First-principles data

HSE06 run on Y2PtPd3In2 (space group #156), Pb_In (next to 6 Pd), sublattice concentration 1/8 (remark: doubtful: it includes the strain energy of another functional's geometry) finished: substitutional energy = 0.48 eV
LDA run on Ca3ZnAl3Sn2 (space group #157), In_Sn, sublattice concentration 1/12 (remark: doubtful: it includes the strain energy of another functional's geometry) finished: substitutional energy = 0.41 eV
r2SCAN run on PtPd5 (space group #187), Cd_Pd (site 2 of 3), sublattice concentration 1/45 finished: substitutional energy = -1.32 eV
HSE06 run on 4H-tin(IV) sulfide, As_Sn, sublattice concentration 1/8 (remark: doubtful: it includes the strain energy of another functional's geometry) finished: substitutional energy = 1.98 eV
r2SCAN-L run on Ba4CaNb3O12 (space group #229), Ta_Nb, sublattice concentration 1/6 (remark: doubtful: it includes the strain energy of another functional's geometry) finished: substitutional energy = -0.50 eV
r2SCAN+D3(BJ)-ATM+SOC run on Pd5InGe (space group #123), Au_Pd (12-fold site), sublattice concentration 1/20 finished: substitutional energy = 0.10 eV
OFR2 run on Mg2YPt9 (space group #123), Cd_Mg, sublattice concentration 1/4 (remark: doubtful: it includes the strain energy of another functional's geometry) finished: substitutional energy = 1.56 eV
r2SCAN run on PdWP2 (space group #194), S_P, sublattice concentration 1/16 finished: substitutional energy = -0.01 eV
LDA run on Y6ScInN8 (space group #10), P_N (site 3 of 4), sublattice concentration 1/16 (remark: doubtful: it includes the strain energy of another functional's geometry) finished: substitutional energy = 2.46 eV
PBEsol run on Ca3SiO (space group #74), S_O, sublattice concentration 1/6 finished: substitutional energy = 3.42 eV
r2SCAN run on Fe4Al3B2 (space group #123), Co_Fe (14-fold site), sublattice concentration 1/16 finished: substitutional energy = -0.63 eV
PET-OMat-S (machine-learned potential) run on CuPS3 (space group #136), Sb_P, sublattice concentration 1/8 finished: substitutional energy = 0.94 eV
HSE06 run on wolframite-type gallium orthotantalate, Gd_Ta, sublattice concentration 1/4 (remark: doubtful: the cell isn't fully relaxed) finished: substitutional energy = 4.98 eV
SevenNet-0 (machine-learned potential) run on galena (lead sulphide), W_Pb, sublattice concentration 1/16 finished: substitutional energy = 1.87 eV
HSE06 run on TaO2F (space group Ima2), W substituting for Ta, 1 in 8 (remark: doubtful: it includes the strain energy of another functional's geometry) finished: substitutional energy = 4.08 eV
PBEsol run on Sc3Te2S2 (space group #2), Br_S, sublattice concentration 1/10 finished: substitutional energy = 1.11 eV